Simulation summary

Compound	Space group	System	Functional	Result	observed
Nb2Zr2HfO10	R-3m, No. 166	-	PBE	lattice parameter along the a axis 3.577 Å; c 43.96 Å; density 7.229 g/cm^3; average distance from each atom to its closest neighbor 2.179 Å; minimum distance from O to its nearest neighbors 2.161 Å; d_max from O to its first coordination shell 2.540 Å	-
VNiNa2O4	Imma, No. 74	-	PBE+U	lattice parameter along the a axis 6.172 Å; unit cell dimension b 6.314 Å; c 8.710 Å	-
InGa2As2Sb	P3m1	-1.2% uniaxial strain along [1-100]	PBEsol	lattice parameter along the a axis 4.168 Å; c 10.43 Å; density 5.522 g/cm^3; average distance from each atom to its closest neighbor 2.537 Å; minimum distance from Ga to its nearest neighbors 2.467 Å; d_max from Ga to its first coordination shell 2.644 Å	-
Al2GaInO6	R3, No. 146	biaxially strained by -1% in the (0001) plane	PBE	lattice parameter along the a axis 5.032 Å; c 13.67 Å; density 5.559 g/cm^3; average distance from each atom to its closest neighbor 1.929 Å; minimum distance from In to its nearest neighbors 2.086 Å; d_max from In to its first coordination shell 2.281 Å	-
Ni2PdPtSi4	Pm, No. 6	biaxially strained by -3.6% in the (010) plane	PBE	lattice parameter along the a axis 5.209 Å; unit cell dimension b 3.622 Å; c 5.694 Å; density 8.211 g/cm^3; average distance from each atom to its closest neighbor 2.334 Å; minimum distance from Si to its nearest neighbors 2.274 Å	-
InCrO3	Pna21	-	PBE	lattice parameter along the a axis 5.415 Å; unit cell dimension b 5.287 Å; c 7.619 Å; density 6.541 g/cm^3; average distance from each atom to its closest neighbor 2.028 Å; minimum distance from In to its nearest neighbors 2.162 Å	-
CuYLaO4	Aem2, No. 39	biaxially strained by +1.2% in the (010) plane	PBE	lattice parameter along the a axis 5.677 Å; unit cell dimension b 5.193 Å; c 12.80 Å; density 6.254 g/cm^3; average distance from each atom to its closest neighbor 2.105 Å; minimum distance from La to its nearest neighbors 2.257 Å	-
Ir3Mn3La2Ge4	P2/m, No. 10	biaxially strained by -1.5% in the (001) plane	PBEsol	lattice parameter along the a axis 5.382 Å; unit cell dimension b 7.559 Å; c 5.529 Å; density 10.98 g/cm^3; average distance from each atom to its closest neighbor 2.563 Å; minimum distance from Ge to its nearest neighbors 2.408 Å	-
Ni4PtFe3	R-3m, No. 166	biaxially strained by +2.25% in the (0001) plane	PBEsol	lattice parameter along the a axis 5.158 Å; c 12.27 Å; density 10.53 g/cm^3; average distance from each atom to its closest neighbor 2.529 Å; minimum distance from Fe to its nearest neighbors 2.529 Å; d_max from Fe to its first coordination shell 2.579 Å	-
NiFeRb6O5	Cm, No. 8	-	PBE+U	lattice parameter along the a axis 7.192 Å; unit cell dimension b 12.03 Å; c 6.994 Å; angle β between the conventional lattice vectors a and c 93.50 °	-
CoRu7	Amm2, No. 38	+0.5% strain applied along the [001] axis	PBEsol	lattice parameter along the a axis 2.671 Å; unit cell dimension b 8.392 Å; c 9.265 Å; density 12.26 g/cm^3; average distance from each atom to its closest neighbor 2.583 Å; minimum distance from Ru to its nearest neighbors 2.573 Å	-
MnK3Ge2O7	C2/c, No. 15	-	PBE+U	lattice parameter along the a axis 8.610 Å; unit cell dimension b 18.16 Å; c 7.015 Å; angle β between the conventional lattice vectors a and c 122.1 °	-
Ga7CCl12	R-3, No. 148	P = 2 GPa	PBE	lattice parameter along the a axis 12.74 Å; c 8.934 Å; density 3.669 g/cm^3; average distance from each atom to its closest neighbor 2.394 Å; minimum distance from C to its nearest neighbors 2.302 Å; d_max from C to its first coordination shell 2.302 Å	-
Ti2Si3C5	R3m	-	r2SCAN	lattice parameter along the a axis 3.170 Å; c 39.39 Å; density 3.489 g/cm^3; average distance from each atom to its closest neighbor 1.924 Å; minimum distance from C to its nearest neighbors 1.861 Å; d_max from C to its first coordination shell 2.092 Å	-
Al3GaSb4	Pmm2, No. 25	P = 2 GPa	PBEsol	lattice parameter along the a axis 4.155 Å; unit cell dimension b 5.650 Å; c 8.932 Å; density 5.051 g/cm^3; average distance from each atom to its closest neighbor 2.690 Å; minimum distance from Al to its nearest neighbors 2.688 Å	-
AlGa5N5P	P3m1, No. 156	P = 16 GPa	PBEsol	lattice parameter along the a axis 3.164 Å; c 15.81 Å; density 5.773 g/cm^3; average distance from each atom to its closest neighbor 1.921 Å; minimum distance from P to its nearest neighbors 2.168 Å; d_max from P to its first coordination shell 2.265 Å	-
InTaScAs	Pmmn, No. 59	-	r2SCAN	lattice parameter along the a axis 3.515 Å; unit cell dimension b 5.566 Å; c 8.569 Å; density 8.233 g/cm^3; average distance from each atom to its closest neighbor 2.640 Å	-
Sn5Ge4Si	R3m	-	PBE	lattice parameter along the a axis 4.363 Å; c 54.24 Å; density 5.082 g/cm^3; average distance from each atom to its closest neighbor 2.633 Å	-
Hf3Ge2	P4/mbm, No. 127	-	r2SCAN	lattice parameter along the a axis 7.115 Å; c 3.702 Å; density 12.06 g/cm^3; average distance from each atom to its closest neighbor 2.701 Å; minimum distance from Ge to its nearest neighbors 2.630 Å; d_max from Ge to its first coordination shell 2.843 Å	a = 7.06, c = 3.72 Å (U3Si2 type)
AgGaSeTe	P3m1	-0.8% uniaxial strain along [0001]	PBEsol	lattice parameter along the a axis 3.854 Å; c 6.821 Å; density 7.271 g/cm^3; average distance from each atom to its closest neighbor 2.754 Å; minimum distance from Ag to its nearest neighbors 2.802 Å; d_max from Ag to its first coordination shell 3.185 Å	-
Sn2LaNaO6	I-42m, No. 121	-	PBE	lattice parameter along the a axis 5.671 Å; c 8.285 Å; density 6.174 g/cm^3; average distance from each atom to its closest neighbor 2.167 Å	-
Pb2ZrTiO6	Pmm2	-	PBEsol	lattice parameter along the a axis 4.007 Å; unit cell dimension b 7.932 Å; c 4.274 Å; density 7.938 g/cm^3; average distance from each atom to its closest neighbor 2.032 Å	-
Al6CuAuHf4	C2/m, No. 12	biaxially strained by -0.5% in the (001) plane	PBEsol	lattice parameter along the a axis 8.842 Å; unit cell dimension b 5.227 Å; c 9.109 Å; density 9.533 g/cm^3; average distance from each atom to its closest neighbor 2.691 Å; minimum distance from Al to its nearest neighbors 2.512 Å	-
VMoS2Se2	P3m1, No. 156	-	PBE+D3(BJ)	lattice parameter along the a axis 3.214 Å; c 24.28 Å; density 5.641 g/cm^3; average distance from each atom to its closest neighbor 2.425 Å	-